| crystal | symmetry | case | theory | remark | result |
|---|---|---|---|---|---|
| C54 titanium disilicide | Fddd | spin-orbit: if heavy | r²SCAN | - | resistivity at 300 K of a square wire 8 nm wide in r2SCAN, with any correction for spin-orbit coupling 22.4 μΩ cm |
| LiMgGa | Pnma | - | r2SCAN, for the best-conducting or the mean polarisation | - | energy of the lowest plasmon for the best-conducting or the mean polarisation 12.55 eV |
| RuTe2 | Pa-3 | - | r²SCAN | - | mean linear thermal expansion at 300 K in the full quasi-harmonic approximation by r2SCAN 8.1 10⁻⁶/K; share of the positive part of the expansion at 300 K that modes with a negative Grüneisen parameter cancel, by r2SCAN 0.00 % |
| MoNO2F5 | P1 | - | r2SCANh | - | formation energy -1.92 eV/atom |
| MgCoMo4O8 | F-43m | temperature: 300 | Boltzmann equation in r2SCAN+U | - | mean width of the phonons, as a share of their frequency, at 300 K by the Boltzmann equation in r2SCAN+U 0.60 %; share of the lattice thermal conductivity that is tunnelling between modes at 300 K by the Boltzmann equation in r2SCAN+U 1.00 % |
| Pt3H2 | R-3c | - | r²SCAN | - | net magnetic moment 0.00 μB/atom |
| GaAl4(10-17) surface | R-3m | - | r²SCAN | - | work function 4.19 eV |
| LaZn2 | Imma | - | r²SCAN | - | logarithmic mean energy of the phonons that couple 9.1 meV; London penetration depth without defects in r2SCAN 75 nm; coherence length without defects in r2SCAN 37 nm; spread of the superconducting gap over the Fermi surface in r2SCAN 30 %; product of λ and the phonons' mean square energy in r2SCAN 119 meV² |
| Al4Zr3O12(110) surface | P4/nbm | - | r²SCAN | - | surface energy 1.55 J/m2 |
| SnGe2Te3 | P3m1 | - | r2SCAN+rVV10 | - | density 6.23 g/cm³; energy above competing phases 28 meV/atom; cohesive energy 3.30 eV/atom |
| La3BiO2Se(01-15) surface | R3m | - | r2SCAN+rVV10 | may be polar | surface energy 0.59 J/m2 |
| In6SnO7(OH)7 | P1 | - | r²SCAN | - | bulk modulus 139 GPa |
| TaZn2 | Fd-3m | - | r2SCAN+rVV10 | - | formation energy -0.17 eV/atom |
| Ca2HfZrN4 | I-4m2 | - | r²SCAN | - | density 6.47 g/cm³; energy above competing phases 103 meV/atom; cohesive energy 6.11 eV/atom |
| Ba2Sr4Er3Nb3O18 | C2/m | - | r2SCAN+rVV10 | - | formation energy -3.48 eV/atom |
| Hg3W4Mo2Se12 | C2/m | temperature: 300 | r2SCAN+rVV10 | - | lattice thermal conductivity in its best direction at 300 K by the Boltzmann equation in r2SCAN 10.68 W/(m K); mean lattice thermal conductivity with one isotope of each element at 300 K by the Boltzmann equation in r2SCAN 7.70 W/(m K); share of the heat-carrying phonons' scattering that is by four-phonon collisions at 300 K by the Boltzmann equation in r2SCAN 10.0 %; free path beyond which half of the heat is carried at 300 K by the Boltzmann equation in r2SCAN 41.6 nm; lattice thermal conductivity along a at 300 K by the Boltzmann equation in r2SCAN 10.68 W/(m K); lattice thermal conductivity along b at 300 K by the Boltzmann equation in r2SCAN 10.53 W/(m K) |